DFT (PBEsol) gives Zn replacing Cu (11-fold site) in MgYSc$_2$Cu$_4$ (R-3m, No. 166) (1 in 16) an electronic density of states near the Fermi level (within about 0.4 eV) of 0.670 states/eV per atom.
HSEsol predicts that a (110)-oriented film of Pd$_3$Te (about 14 Å thick, with Zr for the outermost Pd) (remark: doubtful: the cells may differ in a second way, such as a distortion that only some of them made, so their differences needn't come from the stated change) has a vacuum work function of 4.8 eV.
PBEsol+DMFT gives the TiV$_2$Mn (100) surface (Immm, No. 71) (4.4 Å film) a largest persistent d-electron local moment in the paramagnet of 3.282 μ_B and a maximum equal-time d-shell moment of 3.497 μ_B.
hybrid DFT (HSE06) predicts that Cd replacing Pb (8-fold site) in Th$_5$Pb$_4$ (P6$_3$/mcm, No. 193) (1 in 16) has an electronic density of states near the Fermi level (within about 0.4 eV) of 0.606 states/eV per atom.
DFT (PBEsol) gives the ordered Ni$_2$Ge$_{0.5}$Si$_{0.5}$ (100) surface (Pmn2$_1$, No. 31) (7.5 Å film) an electronic density of states near the Fermi level (within about 0.2 eV) of 0.667 states/eV per atom.
r2SCANh gives Ga replacing Al (next to 3 C) in Al$_6$C$_3$N$_2$ (R-3m, No. 166) (1 in 24) a calculated widest band gap in the vicinity of the Fermi level of 0.383 eV and a calculated HOMO-LUMO gap of 0.383 eV.
DFT (r2SCAN) predicts that Co replacing In in AgInSe$_2$ (R-3m, No. 166) (1 in 7) has a substitution energy of 1.3 eV.
vdW-DF-C09 predicts that Ta replacing W (site 2 of 2) in W$_2$TiMoSe$_8$ (Cm, No. 8) (1 in 4) has an electronic density of states near the Fermi level (within about 0.4 eV) of 0.491 states/eV per atom.
DFT (r2SCAN) predicts that a neutral N-on-P antisite defect in In$_5$NP$_4$ (I-4, No. 82) (30-atom cell, from the pure elements) has a formation energy E$_f$ of 1.3 eV.
HSE12 gives Hf3In4 (P4/mbm) an electronic density of states near the Fermi level (within about 0.4 eV) of 0.453 states/eV per atom.
BEEF-vdW predicts that Cd replacing Zn (6-fold site) in ZrNiZn$_3$ (P-1, No. 2) (1 in 18) (remark: doubtful: it includes the strain energy of another functional's geometry) has a substitution energy of 0.5 eV.
DFT (r2SCAN) gives AlB$_2$SbAs$_2$ (Cm, No. 8) (remark: doubtful: it relaxed to a cell whose proportions differ from the given one's by over 8%) an electronic density of states near the Fermi level (within about 0.4 eV) of 0.089 states/eV per atom, a Voigt–Reuss–Hill shear modulus of 64.43 GPa, a Hill Young's modulus E$_H$ of 157.3 GPa, an isotropic Poisson ratio (VRH) of 0.221, a polycrystalline longitudinal sound velocity of 6.044 km s⁻¹ and a speed of sound (shear waves, polycrystal) of 3.619 km s⁻¹.